BaAl2Te2Se2 in Cccm, No. 66 by r2SCAN+rVV10 → elastic tensor component C44 9.9 GPa, elastic tensor component C55 9.5 GPa, elastic tensor component C66 23.0 GPa
Sn2SbTe in I41/amd, No. 141 by r2SCAN+rVV10 → elastic tensor component C11 140 GPa, elastic tensor component C12 9.2 GPa, elastic tensor component C13 18.7 GPa, elastic tensor component C33 107 GPa, elastic tensor component C44 16.1 GPa, elastic tensor component C66 17.1 GPa
Ca3Al2As4 in Pnnm, No. 58 by r2SCAN meta-GGA → elastic tensor component C44 50.7 GPa, elastic tensor component C55 40.2 GPa, elastic tensor component C66 29.4 GPa
Ca2LuSbO6 in R-3, No. 148 by r2SCAN meta-GGA → elastic tensor component C11 288 GPa, elastic tensor component C12 115 GPa, elastic tensor component C13 81.5 GPa, elastic tensor component C33 224 GPa, elastic tensor component C44 76.7 GPa, elastic tensor component C14 -14.8 GPa
SrCaAg3 in Cmcm, No. 63 by r2SCAN meta-GGA → elastic tensor component C11 41.7 GPa, elastic tensor component C12 28.2 GPa, elastic tensor component C13 31.0 GPa, elastic tensor component C22 70.7 GPa, elastic tensor component C23 42.5 GPa, elastic tensor component C33 67.5 GPa
α-cobalt pyrophosphate by r2SCAN+U → elastic tensor component C44 57.5 GPa, elastic tensor component C55 57.6 GPa, elastic tensor component C66 56.9 GPa, elastic tensor component C15 -16.4 GPa, elastic tensor component C25 -17.0 GPa, elastic tensor component C35 7.3 GPa
angelellite (Fe4O3(AsO4)2) in P-1, No. 2 by r2SCAN+U → elastic tensor component C11 224 GPa, elastic tensor component C12 92.9 GPa, elastic tensor component C13 85.7 GPa, elastic tensor component C22 275 GPa, elastic tensor component C23 81.5 GPa, elastic tensor component C33 192 GPa
YCu2Al in P63/mmc, No. 194 by r2SCAN meta-GGA → elastic tensor component C11 185 GPa, elastic tensor component C12 70.1 GPa, elastic tensor component C13 67.1 GPa, elastic tensor component C33 88.3 GPa, elastic tensor component C44 42.0 GPa
Tl2CeS3 in C2/m, No. 12 by r2SCAN+rVV10 → elastic tensor component C44 20.2 GPa, elastic tensor component C55 21.7 GPa, elastic tensor component C66 18.2 GPa, elastic tensor component C15 -7.4 GPa, elastic tensor component C25 11.1 GPa, elastic tensor component C35 2.0 GPa
Y6NiSn2 in P-62m, No. 189 by r2SCAN meta-GGA → elastic tensor component C11 98.7 GPa, elastic tensor component C12 35.3 GPa, elastic tensor component C13 57.9 GPa, elastic tensor component C33 64.6 GPa, elastic tensor component C44 43.5 GPa
RbBiSiS4 in P21/c, No. 14 by r2SCAN+rVV10 → elastic tensor component C44 11.2 GPa, elastic tensor component C55 12.4 GPa, elastic tensor component C66 16.6 GPa, elastic tensor component C15 -10.9 GPa, elastic tensor component C25 -0.1 GPa, elastic tensor component C35 1.6 GPa
Mo5GeB2 in I4/mcm, No. 140 by r2SCAN meta-GGA → elastic tensor component C11 462 GPa, elastic tensor component C12 170 GPa, elastic tensor component C13 206 GPa, elastic tensor component C33 364 GPa, elastic tensor component C44 163 GPa, elastic tensor component C66 129 GPa
manganese(II) perrhenate (MnRe2O8) in C2/m, No. 12 by r2SCAN+U+rVV10 → elastic tensor component C11 59.5 GPa, elastic tensor component C12 21.6 GPa, elastic tensor component C13 7.4 GPa, elastic tensor component C22 97.2 GPa, elastic tensor component C23 15.9 GPa, elastic tensor component C33 17.5 GPa
Sc8MgZr2 in C2/m, No. 12 by r2SCAN meta-GGA → elastic tensor component C11 101 GPa, elastic tensor component C12 50.6 GPa, elastic tensor component C13 21.4 GPa, elastic tensor component C22 71.0 GPa, elastic tensor component C23 48.5 GPa, elastic tensor component C33 103 GPa
ScZnIn2 in P4/mmm, No. 123 by r2SCAN meta-GGA → elastic tensor component C11 134 GPa, elastic tensor component C12 46.1 GPa, elastic tensor component C13 44.7 GPa, elastic tensor component C33 135 GPa, elastic tensor component C44 49.9 GPa, elastic tensor component C66 51.4 GPa
C8H13CdCl2N5O4 in P-1 by r2SCAN+rVV10 → elastic tensor component C44 10.6 GPa, elastic tensor component C55 8.4 GPa, elastic tensor component C66 9.0 GPa, elastic tensor component C14 -3.0 GPa, elastic tensor component C15 1.4 GPa, elastic tensor component C16 -2.7 GPa